First-principles data

Compound  Case  Functional  Remark  Result
amorphous indium-zinc oxide (1:2 In:Zn)  O atom (neighbours Zn at 1.98 Å (which has 4 O), Zn at 2.10 Å (4 O), In at 2.11 Å (5 O), In at 2.15 Å (5 O)), no defects, quench #6, broadening = 1 eV, energy calibrated to expt. ZnO peak  r²SCAN with a full core hole  not checked against measurements; a learned potential made the glass  σ_peak (O K-edge absorption, 1st of 2 peaks) 1.04 Mb; oxygen K-edge photoabsorption cross section at peak 2 of 2 0.73 Mb
amorphous In-Ga oxide (In:Ga = 3:1)  O atom (neighbours Ga at 1.85 Å (which has 4 O), In at 2.10 Å (6 O), In at 2.24 Å (6 O)), defect-free, quenched sample 5, 1 eV broadening, energy scale calibrated to ZnO's measured peak  LAK with a full core hole on r²SCAN geometries  not checked against measurements; a learned potential made the glass  σ_peak (O K-edge absorption, 1st of 3 peaks) 1.15 Mb; oxygen K-edge photoabsorption cross section at peak 2 of 3 0.54 Mb; σ_abs at the 3rd of 3 O K-edge peaks 0.31 Mb